First-principles data

Crystal, Symmetry, Method, Bulk elastic modulus [GPa]
zinc titanium niobium oxide (ZnTiNb2O8), #3, DFT-r2SCAN, 175
platinum monoboride (PtB), #139, DFT-r2SCAN, 201
intermetallic Hf2Pt3Cu, #99, DFT-r2SCAN, 194
intermetallic LaFe5, #191, DFT-r2SCAN, 102
NaCdAsO4, Pnma, DFT-r2SCAN, 80
cadmium zinc telluride (CdZn4Te5), #156, r2SCAN+rVV10, 49
intermetallic ScTi4Fe5, #123, DFT-r2SCAN, 188
LaAl(PO4)2, P-3, DFT-r2SCAN, 76
AlVO4, I-4, DFT-r2SCAN, 8
clerite (MnSb2S4), -, DFT-r2SCAN, 30
Cu2Cr3TaS8, R-3m, DFT-r2SCAN, 97
C16H16BLiO20, #82, r2SCAN+rVV10, 12